crystal	system	method	remark	quadrupole coupling C_Q of ¹⁷O [MHz]	field-gradient asymmetry η
non-crystalline InGaZnO4 formed by cooling at 270 kelvin per picosecond	O atom (bonded to 1 In and 2 Ga; 3.18 Å from the defect) at an O vacancy holding one H (charge +1; as H on metal; the missing O was bonded to 1 In, 1 Ga and 1 Zn; nearest metals Ga at 2.0 Å, In at 2.1 Å, Zn at 2.7 Å, In at 3.1 Å and Ga at 3.4 Å)	r²SCAN	such values missed their lab check; a learned potential made the glass	5.62	0.45